First-principles data

compound  symmetry  case  functional  remark  result
elementary step Rh(CH2CHCH2)3* → Rh(CH2CHCH2)2* + CH2CHCH2* on Rh(111) at an H precoverage of 12.7 nm⁻²  -  1.57 nm² of surface per periodic cell  r2SCAN+rVV10//rev-vdW-DF2  the same calculation in rev-vdW-DF2 missed its lab check on clean surfaces' barriers; the clean surface was searched harder than the layer; DFT didn't follow the whole path; the slab's lower magnetic state isn't used; the clean surface's value is doubtful  change in transition-state energy from the clean surface, with both energies relative to the gas -0.04 eV
reaction CH3O* → CH3* + O* on Ru/Si-terminated CsCl-type RuSi(110)  -  -  optB88-vdW//rev-vdW-DF2  not checked against measurements  ΔrE for separately adsorbed species -0.11 eV
monoclinic BrCY  C2/m  r²SCAN meta-GGA geometry, axes labelled c, a, b from longest to shortest  DFT (PBEsol)  without dispersion, so weakly bound layers or chains may lie too far apart  vF (Fermi-surface average) 6.73 ×10⁵ m/s
clean (110) surface of RuAl  -  C atom (in C8H10O2Ru; bonded to O and Ru, and to 2 Ru and Al of the surface; one of 2 alike) of reacted tricarbonyl(2,3-dimethylbutadiene)ruthenium (split into C8H10O2Ru (on Al and Ru) and CO (on Ru)), coverage = 1.00/nm2  r2SCAN ΔSCF on r2SCAN+rVV10 geometries  not checked against measurements; other products may be lower  chemical shift ΔEb of the C 1s photoelectron line, aligned to vacuum by adding the pre-adsorption work function and referred to C attached to O and Ru in gas-phase Ru(dmbd)(CO)3 -3.08 eV; initial-state part of the C 1s shift (relative to C bonded to O and Ru in gaseous Ru(dmbd)(CO)3, after adding the adsorbate-free surface's work function) 0.05 eV; final-state (screening) part of the C 1s shift (relative to C bonded to O and Ru in gaseous Ru(dmbd)(CO)3, after adding the adsorbate-free surface's work function) -3.13 eV
unpassivated a-HfO2 slab without adsorbates  -  full inhibitor layer of aniline (bound by aniline → C6H6N* + H*), grafting density 1.7 molecules/nm², 1.19 nm² simulation cell  r2SCAN+rVV10  one patch of a glass that a learned potential made  diameter of the largest gap after removing the most weakly bound molecule 6.1 Å
Pca2_1 Hf0.5Zr0.5O2 (010) slab in vacuum (6 cation layers)  -  polar axis c, Hf and Zr in alternate planes, with 1 × (3 O replaced by 2 N) on each face per 27 Å² cell  HSE06 on r2SCAN+rVV10 geometries  this method missed its lab check; the k-mesh can miss a band edge  bulk-based ionization potential (IP) of the surface with higher E_vac 8.14 eV; IE from the bulk valence band edge (lower-E_vac face) 6.64 eV
a-SiO2 with an OH site density of 4.1 sites/nm²  -  reaction O-[C3H9Si]* + RuCpEt(CO)2 → O-Ru(C5H5)(CO)2* + [C3H9Si]Et (RuCpEt(CO)2 = dicarbonyl(cyclopentadienyl)(ethyl)ruthenium) at a full inhibitor layer of (dimethylamino)trimethylsilane (bound by SiMe3(NMe2) + H* → SiC3H9* + C2H7N; 2.8 per nm²), less one molecule per cell,, cell footprint 1.45 nm²  rev-vdW-DF2//r2SCAN+rVV10  not checked against measurements; from a constrained structure, not a true saddle; one patch of a glass that a learned potential made; the slab has a lower form  transition-state energy referenced to the reactants at infinite separation 4.54 eV; surface reaction barrier starting from the adsorbed state 5.21 eV
the gas-phase dissociation OsO4⁺ → OsO3 + O⁺  -  -  ωB97M-V//ωB97X-D3(BJ)  not checked against measurements; the double hybrid and the other functionals disagree  ΔE of dissociation at 0 K 5.45 eV
one Pt atom on free-standing graphene with a four-atom hole (one C and its three neighbours) whose 6 rim atoms each carry one H  -  -  rev-vdW-DF2 on r2SCAN+rVV10 geometries  the same calculation in r2SCAN+rVV10 missed its lab check  binding strength at the deepest site, measured from the isolated atom (positive if bound) 3.50 eV; most favourable site energy, adatom on the perfect sheet taken as zero -1.64 eV
gaseous BiF3  -  name: bismuth trifluoride  ωB97M-V//ωB97X-D3(BJ)  -  energy of the relaxed cation relative to the cation at the neutral geometry -0.19 eV; E(anion, optimized) − E(anion, neutral geometry) -1.24 eV
bare TiN(100) slab  -  reaction [C5H7O2]* + Hf(NMe2)4 → NMe2* + [C5H7O2]Hf(NMe2)3* (Hf(NMe2)4 = tetrakis(dimethylamido)hafnium) at a full inhibitor layer of acetylacetone (enol) (bound by Hacac → C5H7O2* + ½ H2; 3.4 per nm²), in-plane cell area 1.78 nm², pressure of the gas 10 Pa  transition-state theory on r2SCAN+rVV10  not checked against measurements; from a constrained structure, not a true saddle; with estimated vibrations  log10 of the reaction probability at 250 °C -39.5
amorphous indium zinc oxide (2:1 In:Zn) with one O replaced by F  -  O site initially coordinated by four In (2.07, 2.15, 2.23, 2.52 Å), Fermi level at the CBM, chemical potentials from ½F2 and ½O2  HISS  a learned potential made the glass; not checked against measurements; one site in one model  formation energy in charge state +1 -1.21 eV
beta-N4Si3  P63/m  B_Si-P_Si pair, charge +1, spin 1/2, about C1 symmetry, nucleus: B with 4 N at 1.56 to 1.71 Å, part of the defect, 1.71 Å from the atom with the most spin  PBEsol on HSE06 geometries  the sign means little, as η is near 1  boron-11 quadrupole coupling constant (QCC) -0.86 MHz
HfO2/SiO2 on Si(110)  -  Si dangling bond (backed by three Si, a centre of the Pb family) near the interface, 0.7 Å into the Si from interface 1, the upper (110) face of Si against SiO2, total charge 0, reaction: Si• + H2 → Si-H + H  RPBE  one path at one site in one model; the same calculation in HSE06 missed its lab check  initial-state energy, EIS, with the lone neutral dangling bond and H2 in the gas phase as the energy zero 0.47 eV; ΔE of reaction, isolated reactants to isolated products 1.35 eV
the aqueous equilibrium [Pb(NH3)(H2O)5]²⁺ ⇌ [Pb(NH3)(OH)(H2O)2]⁺ + 2 H2O + H⁺  -  -  PBE0-D3(BJ)/SMD//B3LYP-D4 with 12 explicit outer waters  the same calculation in ωB97M-V/SMD missed its lab check; the method's mean absolute error on like measurements is 2.2 log units  acid dissociation exponent at 25 °C 5.2
CH2C(O)NC adsorbed on the Ru(10-15) surface  -  -  rev-vdW-DF2  this method missed its lab check  ΔE_form (ref. CH4(g), NH3(g), H2O(g), H2(g)) 2.92 eV